With B3LYP-D4/C-PCM, we obtain for the fifth transition state in the aqueous cleavage of the Si-N bond of Si(NH2)3-NHSi(OH)3 (a cluster model of silicon nitride) by OH⁻ (3 further explicit waters, etchant at 1 mol/L, associative path; at this point: Si-N breaks) a Si-N distance (bond to the leaving group) of 2.561 Å and a magnitude of the imaginary frequency of 100 cm-1.

With B3LYP-D4/C-PCM, we obtain for the first transition state in the aqueous cleavage of the Si-N bond of Si(NH2)3-N(CH3)SiH3 (a cluster model of SiCN) by HF2⁻ (3 further explicit waters, etchant at 1 mol/L, associative path; at this point: Si-F forms) a Si-N distance (bond to the leaving group) of 1.751 Å, a magnitude of the imaginary frequency of 135 cm-1, a Si-F distance (forming bond) of 2.304 Å and an angle between the forming bond and the bond to the leaving group of 176 degrees.

With B3LYP-D4/C-PCM, we obtain for the fourth intermediate in the aqueous cleavage of the Si-N bond of SiF3-NHSiH3 (a cluster model of silicon nitride) by water (helped by H2SO4) (3 further explicit waters, etchant at 1 mol/L, its parts already together, associative path; at this point: adduct) a Si-N distance (bond to the leaving group) of 1.964 Å.

Calculations on the second intermediate in the aqueous cleavage of the Si-N bond of Si(NH2)3-NHSiH3 (a cluster model of silicon nitride) by NH2OH (by its O) (3 further explicit waters, etchant at 1 mol/L, associative path; at this point: adduct) with B3LYP-D4/C-PCM yield a Si-N distance (bond to the leaving group) of 1.852 Å, a Si-O distance (new bond) of 1.757 Å and an angle between the new bond and the bond to the leaving group of 91 degrees.

With B3LYP-D4/C-PCM, we obtain for the first transition state in the aqueous cleavage of the Si-N bond of Si(NH2)3-N(SiH3)2 (a cluster model of silicon nitride) by HF2⁻ (3 further explicit waters, etchant at 1 mol/L, associative path; at this point: Si-F forms) a Si-N distance (bond to the leaving group) of 1.728 Å, a magnitude of the imaginary frequency of 106 cm-1, a Si-F distance (forming bond) of 2.375 Å and an angle between the forming bond and the bond to the leaving group of 79 degrees.

Calculations on the first transition state (TS1) for breaking the Si-N bond of the Si3N4 model cluster Si(NHSiH3)(NH2)2-NH2 with HF2⁻(aq) (3 further explicit waters, etchant at 1 mol/L, associative path; at this point: Si-F forms) with B3LYP-D4/C-PCM yield a Si-N distance (bond to the leaving group) of 1.846 Å, a magnitude of the imaginary frequency of 115 cm-1, a Si-F distance (forming bond) of 2.417 Å and an angle between the forming bond and the bond to the leaving group of 74 degrees.

Calculations on the second intermediate in the aqueous cleavage of the Si-N bond of Si(NH2)3-N(SiH3)2 (a cluster model of silicon nitride) by water (helped by NH4⁺) (3 further explicit waters, etchant at 1 mol/L, associative path; at this point: adduct) with B3LYP-D4/C-PCM yield a Si-N distance (bond to the leaving group) of 1.757 Å, a Si-O distance (new bond) of 1.648 Å and an angle between the new bond and the bond to the leaving group of 114 degrees.

Calculations on the intermediate (IM) on the aqueous-phase pathway for Si–N bond breaking by H3PO4 in the Si(OH)3-NHCH3 cluster model of SiCN (3 further explicit waters, etchant at 1 mol/L, associative path; at this point: adduct) with B3LYP-D4/C-PCM yield a Si-N distance (bond to the leaving group) of 1.958 Å.

Calculations on the first transition state in the aqueous cleavage of the Si-N bond of Si(NH2)-NH at a corner of the cage Si4(NH)6, whose other corners bear H (a cluster model of silicon nitride) by water (3 further explicit waters, in pure water, associative path; at this point: Si-O forms and H transfer) with B3LYP-D4/C-PCM yield a Si-N distance (bond to the leaving group) of 1.868 Å, a magnitude of the imaginary frequency of 140 cm-1, a Si-O distance (forming bond) of 2.575 Å and an angle between the forming bond and the bond to the leaving group of 73 degrees.

With PBE0-D3(BJ), we obtain for gaseous Si(NEtMe)(OMe)3 a Si-N distance (centre to ligand) of 1.699 Å, a Si-O distance (centre to ligand) of 1.637 Å, an intrinsic atomic orbital charge on the central Si of 1.74 e and a Bader charge on the central Si of 3.24 e.

With B3LYP-D4/C-PCM, we obtain for the third intermediate in the aqueous cleavage of the Si-N bond of Si(NH2)2F-NHSiH3 (a cluster model of silicon nitride) by two HF (3 further explicit waters, etchant at 1 mol/L, its parts already together, associative path; at this point: adduct) a Si-N distance (bond to the leaving group) of 1.806 Å.

Calculations on the intermediate in the aqueous cleavage of the Si-N bond of Si(OH)3-NH2 (a cluster model of silicon nitride) by HF with acetic acid (3 further explicit waters, etchant at 1 mol/L, its parts already together, associative path; at this point: adduct) with B3LYP-D4/C-PCM yield a Si-N distance (bond to the leaving group) of 1.940 Å, a Si-F distance (new bond) of 1.709 Å and an angle between the new bond and the bond to the leaving group of 178 degrees.

With ωB97X-D3(BJ), we obtain for the transition state of the gas-phase reaction Si(CH3)3(N(CH3)2) + Si(OH)(NH2)3 → Si(CH3)3(OSi(NH2)3) + HN(CH3)2 (singlet path; second reactant: a molecular model of a silanol on nitride; surface modeled: silicon nitride) a Si-N distance (breaking bond) of 1.89 Å, a Si-N Mayer bond order (breaking bond) of 0.76, a H-O distance (breaking bond) of 1.53 Å, a H-O Mayer bond order (breaking bond) of 0.20, a Si-O distance (forming bond) of 2.34 Å and a Si-O Mayer bond order (forming bond) of 0.32.

With B3LYP-D4/C-PCM, we obtain for the second intermediate in the aqueous cleavage of the Si-N bond of Si(CH3)2(NH2)-NHSiH3 (a cluster model of SiCN) by HF with H3O⁺ (3 further explicit waters, etchant at 1 mol/L, its parts already together, associative path; at this point: adduct) a Si-N distance (bond to the leaving group) of 2.050 Å, a Si-F distance (new bond) of 1.668 Å and an angle between the new bond and the bond to the leaving group of 84 degrees.

With ωB97X-D3(BJ), we obtain for the transition state of the gas-phase reaction HN(CH3)2 + SiF(OSiH3)3 → HF + Si(OSiH3)3(N(CH3)2) (singlet path; second reactant: a molecular model of a fluoride; surface modeled: silica) a Si-N distance (forming bond) of 1.82 Å and a Si-N Mayer bond order (forming bond) of 0.88.

Calculations on gaseous SiN⁻ (singlet, anion of: silicon mononitride) with ωB97X-D3(BJ) yield a Si-N distance of 1.572 Å.

Calculations on the first intermediate in the aqueous cleavage of the Si-N bond of Si(NHSiH3)2F-NHSiH3 (a cluster model of silicon nitride) by F⁻ with NH4⁺ (3 further explicit waters, etchant at 1 mol/L, its parts already together, associative path; at this point: adduct) with B3LYP-D4/C-PCM yield a Si-N distance (bond to the leaving group) of 1.767 Å.

With ωB97X-D3(BJ), we obtain for the gas-phase reaction Ru(C2H5)Cp(CO)2 + cyclo[NHSiH2NHSiH2] → Ru(NHSiH2NHSiH2CH2CH3)Cp(CO)2 (second reactant: a molecular model of a silazane ring of two Si; surface modeled: silicon nitride) (remark: a structure keeps a stray imaginary mode) a Si-N distance (reacting bond in the second reactant) of 1.73 Å, a Si-N Mayer bond order (reacting bond in the second reactant) of 1.05 and a Hirshfeld charge on the Si at the reaction site in the second reactant of 0.42 e.

Calculations on the third intermediate in the aqueous cleavage of the Si-N bond of Si(OH)F2-NHSiH3 (a cluster model of silicon nitride) by F⁻ (3 further explicit waters, etchant at 1 mol/L, associative path; at this point: adduct) with B3LYP-D4/C-PCM yield a Si-N distance (bond to the leaving group) of 2.032 Å.

Calculations on the first transition state in the aqueous cleavage of the Si-N bond of Si(NH2)2F-NHSiH3 (a cluster model of silicon nitride) by NH2OH (by its O) (3 further explicit waters, etchant at 1 mol/L, associative path; at this point: Si-O forms) with B3LYP-D4/C-PCM yield a Si-N distance (bond to the leaving group) of 1.708 Å, a magnitude of the imaginary frequency of 72 cm-1, a Si-O distance (forming bond) of 2.800 Å and an angle between the forming bond and the bond to the leaving group of 80 degrees.

Calculations on the second transition state in the aqueous cleavage of the Si-N bond of Si(NH2)3-N(CH3)SiH3 (a cluster model of SiCN) by F⁻ (3 further explicit waters, etchant at 1 mol/L, associative path; at this point: H transfer) with B3LYP-D4/C-PCM yield a Si-N distance (bond to the leaving group) of 1.985 Å and a magnitude of the imaginary frequency of 981 cm-1.

With ωB97X-D3(BJ), we obtain for the gas-phase reaction SiCl(CH3)3 + Si(NH2)4 → Si(CH3)3(NHSi(NH2)3) + HCl (second reactant: a molecular model of an amino group; surface modeled: silicon nitride) a Si-N distance (new bond in the first product) of 1.74 Å, a Si-N Mayer bond order (new bond in the first product) of 1.07, a Hirshfeld charge on the Si at the reaction site in the first product of 0.42 e, a H-Cl distance (new bond in the second product) of 1.28 Å and a H-Cl Mayer bond order (new bond in the second product) of 0.99.

With B3LYP-D4/C-PCM, we obtain for Si(NH2)3–NHSiH3 in aqueous solution (before any attack on the bond shown by the dash) a Si-N distance (bond to the leaving group) of 1.733 Å.

With B3LYP-D4/C-PCM, we obtain for the first intermediate in the aqueous cleavage of the Si-N bond of Si(NH2)2(OH)-N(SiH3)2 (a cluster model of silicon nitride) by HF with H3O⁺ (3 further explicit waters, etchant at 1 mol/L, its parts already together, associative path; at this point: adduct) a Si-N distance (bond to the leaving group) of 1.760 Å, a Si-F distance (new bond) of 1.739 Å and an angle between the new bond and the bond to the leaving group of 95 degrees.